Computed values

hexagonal AlV5C2 (P-6m2) by PBEsol → formation energy -0.41 eV per atom
orthorhombic WMoZrN3 (Imm2) by r2SCAN (remark: doubtful: it includes the strain energy of another functional's geometry) → formation energy -0.57 eV per atom
tetragonal Cu2MgSiSe4 (I-42m) by HSE06 → formation energy -0.69 eV per atom
cubic RhCsRb2F6 (Fm-3m) by r2SCAN → formation energy -2.56 eV per atom
Zn2Cd3S3Te2 (R3m) by PET-OMAD-S (machine-learned potential) → formation energy -0.51 eV per atom
tetragonal CuSr (I4/mmm) by r2SCAN → formation energy 0.02 eV per atom
cubic Cu3Mn (Pm-3m) by r2SCAN (remark: not the ground state) → formation energy 0.01 eV per atom
orthorhombic BiPd6Sr (Cmmm) by r2SCAN (remark: doubtful: it includes the strain energy of another functional's geometry) → formation energy -0.32 eV per atom
tetragonal CuLu2O4 (I4/mmm) by MACE-MPA-0 (machine-learned potential) → formation energy -2.87 eV per atom
cubic TiMg6S8 (Fm-3m) by r2SCAN → formation energy -1.64 eV per atom
WS3 (P-421m) by PBEsol → formation energy -0.02 eV per atom
tetragonal Pb2RuLiO6 (I4/m) by r2SCAN → formation energy -1.28 eV per atom